Simulation summary

ruthenium dioxide (RuO2) in P4_2/mnm, boron interstitial, energetically preferred site, surrounded by 4 O, B chemical potential set by rhombohedral α-B
functional: r2SCAN+rVV10 on rescaled r2SCAN geometries
remark: not checked against measurements; run without spin, though r2SCAN would give the crystal moments
solution energy (without zero-point energy): -2.01 eV

the third transition state in the aqueous cleavage of the Si-N bond of Si(NH2)3-NH2 (a cluster model of silicon nitride) by acid hydrolysis with H3O⁺, 1 further explicit water, etchant at 1 mol/L, associative path; at this point: Si-N breaks
functional: ωB97M-V/SMD//B3LYP-D4
Si-N Wiberg bond order (bond to the leaving group): 0.11
intrinsic atomic orbital charge on the central Si: 1.82 e
intrinsic atomic orbital charge on the leaving N: -0.85 e

a 5-atom Sn cluster on monolayer MoSe2, unreacted with the surface
functional: rev-vdW-DF2
remark: the same calculation in r2SCAN+rVV10 missed its lab check
energy of the heaped or upright form less the flat-lying form: -0.71 eV

ordered Mg0.125Zn0.875Se in F-43m, copper-on-magnesium substitution, ordered alloy
functional: r2SCAN with HSE06 band edges
remark: a further charge may be stable; this method missed its lab check
highest stable charge: 0.00 e
lowest stable charge: -1 e

α-cristobalite SiO2(101) with 2.4 OSiMe3 and 2.4 OH per nm², reaction O-H* + ZnEt2 → O-ZnEt* + C2H6 (first ligand exchange), simulation cell of area 1.63 nm²
functional: r2SCAN+rVV10
zero-point correction to the activation barrier (from the adsorbed state): -0.10 eV
zero-point correction to the transition-state energy (relative to the separated reactants): -0.05 eV
zero-point correction to the adsorption energy before reaction: 0.05 eV
zero-point correction to the reaction energy (from the separated reactants to the separated products): 0.05 eV

(110) surface of molybdenum, initially bare, with 21.5 fluorine atoms added per square nanometer, recoil ejection of F from the surface, PKA: outermost F with 1 F–Mo bond to the surface, E_PKA = 5.745 eV, direction: outward normal, cell: 0.84 nm², temperature: 0 K, one trajectory
functional: r2SCAN molecular dynamics
kinetic energy of the F along the normal (at 7.48 fs): 3.97 eV
kinetic energy of the F along the normal (at 17.17 fs): 2.12 eV
kinetic energy of the F along the normal (at 30.45 fs): 1.16 eV
kinetic energy of the F along the normal (at 44.56 fs): 0.84 eV

amorphous gallium-zinc oxide (2:1 Ga:Zn), Ga atom (bonded to 4 O; 3.06 Å from the defect) at interstitial H (charge -1; as a hydroxyl; nearest metals Zn at 2.2 Å, Zn at 2.5 Å, Ga at 2.5 Å, Ga at 2.7 Å and Ga at 2.7 Å)
functional: r²SCAN
remark: not checked against measurements; a learned potential made the glass; the structure isn't a minimum in HSE06; metals trap two of the electrons; includes a lasting rearrangement of the glass; without the cell's charged background, about 0.2 eV higher per unit of positive charge; with the core hole its sign may differ
initial-state Ga 1s binding-energy shift (relative to its element's mean in the defect-free film): -0.25 eV
initial-state Ga 1s binding-energy shift (relative to the same atom without the defect): 0.04 eV

amorphous In-Zn oxide (In:Zn = 1:2), O atom (bonded to 2 In and 1 Zn; 2.80 Å from the defect) at an O vacancy with one H 2.6 Å away (charge -1; as H on metal; the missing O was bonded to 2 In and 1 Zn; the metals nearest to the vacant site are Zn at 1.7 Å, In at 1.7 Å, In at 1.9 Å, In at 3.2 Å and Zn at 3.7 Å)
functional: r²SCAN
remark: not checked against measurements; a learned potential made the glass; metals trap two of the electrons, and in HSE06 such forms are almost never as stable as charge +1; without the cell's charged background, about 0.2 eV higher per unit of positive charge; with the core hole its sign may differ
initial-state O 1s binding-energy shift (relative to its element's mean in the defect-free film): 0.04 eV
initial-state O 1s binding-energy shift (relative to the same atom without the defect): 0.19 eV